RuTiSi in P-62m, no. 189
functional: DFT (r2SCAN)
formation energy: -0.9 eV per atom

AlInAuCa in C2/m, no. 12
functional: DFT (r2SCAN)
formation energy: -0.6 eV per atom

AlGaAuNb in Pmmm, no. 47
functional: DFT (r2SCAN)
formation energy: -0.4 eV per atom

SnAu4Sb2 in C2/c, no. 15
functional: DFT (r2SCAN)
formation energy: 0.0 eV per atom

Zn2Ag3Ca2 in C2/m, no. 12
functional: DFT (r2SCAN)
formation energy: -0.3 eV per atom

InYTeS in R3m, no. 160
functional: r²SCAN+rVV10
formation energy: -1.4 eV per atom

N2H8PtCl6 in Fm-3m, no. 225
functional: r²SCAN+rVV10
formation energy: -0.7 eV per atom
expt.: formation enthalpy = -984 kJ/mol (cubic)

PtMg3Gd3Ge2 in P-62m, no. 189
functional: DFT (r2SCAN)
formation energy: -0.9 eV per atom

VCr4Mn5 in P4/mmm
functional: DFT (r2SCAN)
formation energy: 0.0 eV per atom

Au3Cu2Ge in P4/mmm, no. 123
functional: DFT (r2SCAN)
formation energy: 0.1 eV per atom

Pb2KRbSb2 in P3m1, no. 156
functional: r²SCAN+rVV10
formation energy: -0.4 eV per atom

ZrCrAgS4 in Imma, no. 74
functional: DFT (r2SCAN)
formation energy: -1.2 eV per atom

NaCaMn3Si5O15H in P-1, no. 2
functional: r²SCAN+U
formation energy: -2.8 eV per atom

CuRa2O3 in Immm, no. 71
functional: DFT (r2SCAN)
formation energy: -2.0 eV per atom

ZrCd2Na3O6 in C2/m, no. 12
functional: DFT (r2SCAN)
formation energy: -2.0 eV per atom

PtIr9V2 in P4/mmm, no. 123
functional: DFT (r2SCAN)
formation energy: -0.3 eV per atom

Hf2Se3 in P21/m
functional: DFT (r2SCAN)
formation energy: -1.4 eV per atom

C10H17N5O5 in P21
functional: r²SCAN+rVV10
formation energy: -0.4 eV per atom

Y2HfN3 in Immm
functional: DFT (r2SCAN)
formation energy: -2.0 eV per atom

Al6Ag3Ni in Pnnm, no. 58
functional: DFT (r2SCAN)
formation energy: -0.1 eV per atom

YNiZn in Pnma
functional: DFT (r2SCAN)
formation energy: -0.4 eV per atom

Ti5Sb in Cmmm
functional: DFT (r2SCAN)
formation energy: -0.3 eV per atom

half-Heusler BiPdTm
functional: DFT (r2SCAN)
formation energy: -1.0 eV per atom

Mg2VO5B in Pbam, no. 55
functional: r²SCAN+U
formation energy: -2.9 eV per atom

NaGaMo2O8 in C2/c
functional: DFT (r2SCAN)
formation energy: -2.1 eV per atom

CoCaF4 in I4/mcm, no. 140
functional: r²SCAN+U
formation energy: -3.3 eV per atom

Tb4Ni11In20 in C2/m
functional: DFT (r2SCAN)
formation energy: -0.4 eV per atom

C20H13ClO2S in P-1
functional: r²SCAN+rVV10
formation energy: 0.0 eV per atom

CoPuSbH in P3m1, no. 156
functional: DFT (r2SCAN)
formation energy: -0.5 eV per atom

PtPd3Ca6 in P2_1/m, no. 11
functional: DFT (r2SCAN)
formation energy: -0.6 eV per atom

Pt12Pd3W in P4/mmm, no. 123
functional: DFT (r2SCAN)
formation energy: -0.1 eV per atom

Cu2IrY8 in C2/m, no. 12
functional: DFT (r2SCAN)
formation energy: -0.3 eV per atom